crystal	system	functional	remark	(+2/0) charge transition level above the VBM of 4H-SiC [eV]	thermodynamic charge-transition level ε(+2/0) below the conduction-band minimum of 4H-SiC [eV]	thermodynamic charge-state transition energy (+2/0) measured from the valence band top of amorphous SiO2 [eV]	E_CBM(a-SiO2) − ε(+2/0) [eV]
interstitial C near the polar-face SiO2/4H-SiC interfaces, model 3	5.0 Å deep in a-SiO2 on C-face 4H-SiC (000-1), interface 2, bonded to 1 O and 1 Si in charge state +2, to 1 O and 2 Si in charge state -2	HSE	one site in one model; includes a wider rearrangement of the stack; not converged with the cell's size; this method missed its lab check	0.23	2.90	2.73	4.74